First-principles data

Crystal  Symmetry  Case  Functional  Remark  Result
F_Se defect in a free-standing 1T-PtSe₂ monolayer  -  -  r2SCAN+rVV10  such values missed their lab check  (+1/0) level relative to the valence band maximum 0.58 eV; (+1/0) level's depth below the conduction band minimum 0.99 eV; (+1/0) charge transition level relative to the vacuum level -5.37 eV; (0/−1) level relative to the valence band maximum 1.56 eV; (0/−1) level's depth below the conduction band minimum 0.02 eV; (0/-1) charge transition level relative to the vacuum level -4.39 eV
4H-silicon carbide  -  carbon–phosphorus complex (C_{Si}–P_{Si}), 4H polytype, charge +1, C1 symmetry, local vibrational mode: the 3rd highest of 7, mostly of atoms other than the defect's C and P, in a phonon gap  r2SCAN  its lab check passed, but had no case like this  ν_harm 709 cm^-1
α-cristobalite SiO₂(101) with single silanols (one OH per surface Si) at 4.9 per nm²  -  reaction Sn-O-H* + Hf(NMe2)4 → Sn-O-Hf(NMe2)3* + HNMe2 (next cycle's ligand exchange; following O-H* + SnCl4 → O-SnCl3* + HCl and then O-SnCl3* + H2O → O-SnCl2(OH)* + HCl and then O-SnCl2(OH)* + H2O → O-SnCl(OH)2* + HCl and then O-SnCl(OH)2* + H2O → O-Sn(OH)3* + HCl; the grafted Sn is bonded to one O and one OH of the surface), 1.63 nm² simulation cell  transition-state theory on rev-vdW-DF2//r2SCAN+rVV10  r2SCAN+rVV10 missed its lab check on barriers; a lower path may exist; other bonds change too; the products lie above the transition state  log10 of the rate coefficient in s⁻¹ for crossing the barrier out of the adsorbed state at 100 °C 10.2; log10 of the rate coefficient in s⁻¹ for crossing the barrier out of the adsorbed state at 200 °C 10.8; log10 of the rate coefficient in s⁻¹ for crossing the barrier out of the adsorbed state at 300 °C 11.1; log10 of the rate coefficient in s⁻¹ for crossing the barrier out of the adsorbed state at 400 °C 11.4
orthorhombic Nb₂B₃  Cmcm  single-crystalline, specularity parameter p = 0, average over crystal orientations  PBEsol + a Boltzmann size-effect model  not checked against measurements; its bulk resistivity comes from a calculation that missed its lab check  ρ_film (5 nm, 295 K) 21.9 micro-ohm cm; ρ_film (10 nm, 295 K) 16.7 micro-ohm cm; ρ_film (20 nm, 295 K) 13.8 micro-ohm cm; ρ_film (50 nm, 295 K) 12.1 micro-ohm cm